Simulation summary

1. amorphous Ga-Zn oxide (Ga:Zn = 1:1), O atom (bonded to 2 Ga and 1 Zn; 2.76 Å from the defect) at an O vacancy holding one H (charge -1; as H on metal; the missing O was bonded to 1 Ga and 3 Zn; nearest metals Zn at 1.7 Å, Ga at 1.7 Å, Zn at 1.8 Å, Zn at 2.1 Å and Zn at 3.7 Å): r2SCAN meta-GGA (remark: such values missed their lab check; a learned potential made the glass; it may ionize in a larger cell; metals trap two of the electrons) ¹⁷O quadrupolar coupling constant C_Q 5.27 MHz, asymmetry parameter η of the electric field gradient tensor 0.78
2. a-In-Zn-O (cation ratio In:Zn = 1:3), O atom (bonded to 1 In and 3 Zn; 3.60 Å from the defect) at an O vacancy with one H 3.5 Å away (charge -1; as H on metal; the missing O was bonded to 1 In and 3 Zn; the metals nearest to the vacant site are Zn at 1.5 Å, Zn at 2.0 Å, Zn at 2.1 Å, In at 2.1 Å and In at 3.5 Å): LAK on r2SCAN geometries (remark: such values missed their lab check; a learned potential made the glass; it may ionize in a larger cell; metals trap two of the electrons, and in HSE06 such forms are almost never as stable as charge +1) ¹⁷O quadrupolar coupling constant C_Q 2.12 MHz
3. non-crystalline In–Ga–Zn oxide with [In]:[Ga]:[Zn] = 3:2:1, O atom (bonded to 4 In; 3.61 Å from the defect) at interstitial H (charge -1; as H on metal; nearest metals In at 1.9 Å, In at 1.9 Å, Zn at 2.3 Å, In at 2.7 Å and Ga at 3.3 Å): HSE06 on r2SCAN geometries (remark: such values missed their lab check; a learned potential made the glass; usually not the lowest form at this charge) ¹⁷O quadrupolar coupling constant C_Q 1.12 MHz
4. a-In-Zn-O (cation ratio In:Zn = 1:5), O atom (bonded to 1 In and 3 Zn at 2.01 to 2.19 Å), defect-free, quenched sample 4: LAK on r2SCAN geometries (remark: such values missed their lab check; a learned potential made the glass) ¹⁷O quadrupolar coupling constant C_Q -3.83 MHz
5. non-crystalline In–Ga–Zn oxide with [In]:[Ga]:[Zn] = 4:1:1, O atom (bonded to 4 In; 2.74 Å from the defect) at interstitial H (charge -1; as H on metal; nearest metals Zn at 1.7 Å, In at 1.9 Å, In at 3.1 Å, Zn at 3.2 Å and In at 3.2 Å): r2SCAN meta-GGA (remark: such values missed their lab check; a learned potential made the glass; usually not the lowest form at this charge; the sign means little, as η is near 1) ¹⁷O quadrupolar coupling constant C_Q -2.12 MHz, asymmetry parameter η of the electric field gradient tensor 0.91
6. a-Ga-Zn-O (cation ratio Ga:Zn = 1:5), O atom (bonded to 1 Ga and 2 Zn at 1.81 to 2.00 Å), defect-free, quenched sample 5: LAK on r2SCAN geometries (remark: such values missed their lab check; a learned potential made the glass; the sign means little, as η is near 1) ¹⁷O quadrupolar coupling constant C_Q -3.65 MHz
7. non-crystalline In–Ga–Zn oxide with [In]:[Ga]:[Zn] = 1:4:1, O atom (bonded to 1 Ga and 3 Zn; 3.73 Å from the defect) at an O vacancy holding two H (charge +2; as one H on metal and a hydroxyl; the missing O was bonded to 2 Ga and 1 Zn; nearest metals Ga at 1.8 Å, Ga at 1.9 Å, Zn at 2.6 Å, Ga at 2.9 Å and Ga at 3.7 Å): LAK on r2SCAN geometries (remark: such values missed their lab check; a learned potential made the glass) ¹⁷O quadrupolar coupling constant C_Q 2.17 MHz
8. a-In-Ga-O (cation ratio In:Ga = 1:1), O atom (bonded to 2 In and 1 Ga; 2.67 Å from the defect) at an O vacancy holding two H (charge +2; as one H on metal and a hydroxyl; the missing O was bonded to 3 In and 1 Ga; nearest metals In at 2.0 Å, In at 2.2 Å, Ga at 2.4 Å, In at 2.8 Å and In at 3.8 Å): HSE06 on r2SCAN geometries (remark: such values missed their lab check; a learned potential made the glass) ¹⁷O quadrupolar coupling constant C_Q 5.18 MHz
9. amorphous In-Zn oxide (In:Zn = 2:1), O atom (bonded to 3 In; 2.75 Å from the defect) at interstitial H (charge -1; as H on metal; nearest metals Zn at 1.7 Å, In at 2.1 Å, In at 3.0 Å, Zn at 3.3 Å and In at 3.9 Å): HSE06 on r2SCAN geometries (remark: such values missed their lab check; a learned potential made the glass; usually not the lowest form at this charge) ¹⁷O quadrupolar coupling constant C_Q 4.89 MHz
10. non-crystalline In–Ga–Zn oxide with [In]:[Ga]:[Zn] = 10:1:1, O atom (bonded to 3 In and 1 Zn; 2.88 Å from the defect) at an O vacancy with one H 2.7 Å away (charge -1; as H on metal; the missing O was bonded to 3 In; the metals nearest to the vacant site are Ga at 1.6 Å, In at 2.1 Å, In at 2.1 Å, In at 2.2 Å and In at 3.9 Å): r2SCAN meta-GGA (remark: such values missed their lab check; a learned potential made the glass; it may ionize in a larger cell; metals trap two of the electrons, and in HSE06 such forms are almost never as stable as charge +1) ¹⁷O quadrupolar coupling constant C_Q 2.75 MHz, asymmetry parameter η of the electric field gradient tensor 0.37
11. a-Ga-Zn-O (cation ratio Ga:Zn = 5:1), O atom (bonded to 3 Ga; 3.81 Å from the defect) at an O vacancy (charge 0; the missing O was bonded to 3 Ga; nearest metals Ga at 1.5 Å, Ga at 1.7 Å, Ga at 2.9 Å, Ga at 3.0 Å and Zn at 3.5 Å): HSE06 on r2SCAN geometries (remark: such values missed their lab check; a learned potential made the glass) ¹⁷O quadrupolar coupling constant C_Q 5.40 MHz
12. amorphous-phase In2O3, O atom (bonded to 3 In; 2.72 Å from the defect) at interstitial H (charge +1; as a hydroxyl; nearest metals In at 2.6 Å, In at 2.7 Å, In at 2.8 Å, In at 2.9 Å and In at 2.9 Å): LAK on r2SCAN geometries (remark: such values missed their lab check; a learned potential made the glass) ¹⁷O quadrupolar coupling constant C_Q 4.70 MHz
13. non-crystalline In–Ga–Zn oxide with [In]:[Ga]:[Zn] = 2:1:1, O atom (bonded to 2 In and 2 Ga; 3.17 Å from the defect) at an O vacancy (charge +2; the missing O was bonded to 2 In, 1 Ga and 1 Zn; nearest metals In at 2.1 Å, Ga at 2.4 Å, In at 2.7 Å, Zn at 2.7 Å and In at 3.5 Å): LAK on r2SCAN geometries (remark: such values missed their lab check; a learned potential made the glass) ¹⁷O quadrupolar coupling constant C_Q 2.58 MHz
14. a-Ga-Zn-O (cation ratio Ga:Zn = 2:1), O atom (bonded to 2 Ga and 1 Zn; 3.38 Å from the defect) at an O vacancy holding one H (charge +1; as H on metal; the missing O was bonded to 2 Ga and 1 Zn; nearest metals Ga at 1.7 Å, Zn at 1.8 Å, Ga at 3.0 Å, Zn at 3.3 Å and Ga at 3.5 Å): r2SCAN meta-GGA (remark: such values missed their lab check; a learned potential made the glass) ¹⁷O quadrupolar coupling constant C_Q 5.40 MHz, asymmetry parameter η of the electric field gradient tensor 0.61
15. non-crystalline In–Ga–Zn oxide with [In]:[Ga]:[Zn] = 2:1:3, O atom (bonded to 4 Zn; 2.77 Å from the defect) at an O vacancy holding one H (charge -1; as H on metal; the missing O was bonded to 1 In and 2 Zn; nearest metals Zn at 1.2 Å, In at 1.8 Å, Zn at 2.0 Å, Zn at 3.2 Å and Zn at 3.3 Å): LAK on r2SCAN geometries (remark: such values missed their lab check; a learned potential made the glass; it may ionize in a larger cell; metals trap two of the electrons, and in HSE06 such forms are almost never as stable as charge +1) ¹⁷O quadrupolar coupling constant C_Q 2.00 MHz
16. amorphous-phase Ga2O3, O atom (bonded to 3 Ga at 1.84 to 2.17 Å), defect-free, quenched sample 8: LAK on r2SCAN geometries (remark: such values missed their lab check; a learned potential made the glass) ¹⁷O quadrupolar coupling constant C_Q 4.83 MHz
17. a-In-Zn-O (cation ratio In:Zn = 1:2), O atom (bonded to 1 In and 3 Zn; 3.11 Å from the defect) at an O vacancy (charge 0; the missing O was bonded to 2 In and 2 Zn; nearest metals In at 1.8 Å, Zn at 1.8 Å, Zn at 2.5 Å, In at 2.7 Å and Zn at 3.1 Å): r2SCAN meta-GGA (remark: such values missed their lab check; a learned potential made the glass) ¹⁷O quadrupolar coupling constant C_Q -3.16 MHz, asymmetry parameter η of the electric field gradient tensor 0.88
18. melt-quenched amorphous InGaZnO4 (quench rate 3 K/ps), O atom (bonded to 1 In, 2 Ga and 1 Zn; 3.80 Å from the defect) at an O vacancy (charge +2; the missing O was bonded to 1 In and 1 Ga; nearest metals In at 2.3 Å, Zn at 2.9 Å, Ga at 3.1 Å, In at 3.2 Å and In at 3.3 Å): LAK on r2SCAN geometries (remark: such values missed their lab check; a learned potential made the glass; includes a lasting rearrangement of the glass) ¹⁷O quadrupolar coupling constant C_Q -1.79 MHz
19. a-Ga-Zn-O (cation ratio Ga:Zn = 1:2), O atom (neighbours Zn at 1.88 Å (which has 4 O), Zn at 1.98 Å (2 O), Zn at 2.01 Å (4 O), Zn at 2.12 Å (4 O); 3.12 Å from the defect) at an O vacancy with one H 2.6 Å away (charge -1; as H on metal; the missing O was bonded to 4 Zn; the metals nearest to the vacant site are Zn at 1.5 Å, Zn at 1.6 Å, Zn at 1.8 Å, Zn at 2.1 Å and Zn at 3.5 Å): r2SCAN meta-GGA (remark: such values missed their lab check; a learned potential made the glass; metals trap two of the electrons, and in HSE06 such forms are almost never as stable as charge +1; the sign means little, as η is near 1) ¹⁷O quadrupolar coupling constant C_Q 1.25 MHz, asymmetry parameter η of the electric field gradient tensor 0.89
20. non-crystalline In–Ga–Zn oxide with [In]:[Ga]:[Zn] = 1:1:4, O atom (bonded to 1 Ga and 3 Zn; 3.20 Å from the defect) at an O vacancy (charge +2; the missing O was bonded to 1 In, 1 Ga and 2 Zn; nearest metals Zn at 2.1 Å, Zn at 2.3 Å, Ga at 2.3 Å, In at 2.6 Å and Ga at 2.9 Å): HSE06 on r2SCAN geometries (remark: such values missed their lab check; a learned potential made the glass) ¹⁷O quadrupolar coupling constant C_Q -2.89 MHz
21. a-In-Ga-O (cation ratio In:Ga = 1:2), O atom (bonded to 1 In and 3 Ga; to 3 Ga without the defect; 2.43 Å from the defect) at interstitial H (charge -1; as H on metal; nearest metals Ga at 1.7 Å, In at 2.1 Å, Ga at 2.5 Å, Ga at 3.1 Å and Ga at 3.4 Å): LAK on r2SCAN geometries (remark: such values missed their lab check; a learned potential made the glass; usually not the lowest form at this charge) ¹⁷O quadrupolar coupling constant C_Q 2.88 MHz
22. a-In-Ga-O (cation ratio In:Ga = 1:5), O atom (bonded to 3 Ga; 3.00 Å from the defect) at interstitial H (charge -1; as a hydroxyl; nearest metals Ga at 2.6 Å, In at 2.7 Å, Ga at 2.8 Å, Ga at 2.9 Å and Ga at 3.2 Å): r2SCAN meta-GGA (remark: such values missed their lab check; a learned potential made the glass; metals trap two of the electrons, and in HSE06 such forms are almost never as stable as charge +1; includes a lasting rearrangement of the glass) ¹⁷O quadrupolar coupling constant C_Q 4.79 MHz, asymmetry parameter η of the electric field gradient tensor 0.82
23. a-In-Ga-O (cation ratio In:Ga = 2:1), O atom (bonded to 3 In; 2.75 Å from the defect) at an O vacancy (charge +2; the missing O was bonded to 2 In and 2 Ga; nearest metals In at 2.1 Å, Ga at 2.2 Å, In at 2.2 Å, Ga at 2.5 Å and Ga at 3.7 Å): HSE06 on r2SCAN geometries (remark: such values missed their lab check; a learned potential made the glass) ¹⁷O quadrupolar coupling constant C_Q 4.87 MHz
24. amorphous In-Ga oxide (In:Ga = 3:1), O atom (neighbours In at 2.13 Å (which has 5 O), In at 2.17 Å (6 O), In at 2.33 Å (4 O), In at 2.33 Å (6 O); 2.11 Å from the defect) at an O vacancy holding one H (charge -1; as H on metal; the missing O was bonded to 3 In and 1 Ga; nearest metals In at 1.9 Å, In at 2.0 Å, Ga at 2.1 Å, In at 2.7 Å and Ga at 3.7 Å): HSE06 on r2SCAN geometries (remark: such values missed their lab check; a learned potential made the glass; it may ionize in a larger cell; metals trap two of the electrons, and in HSE06 such forms are almost never as stable as charge +1; the sign means little, as η is near 1) ¹⁷O quadrupolar coupling constant C_Q 1.67 MHz, asymmetry parameter η of the electric field gradient tensor 0.99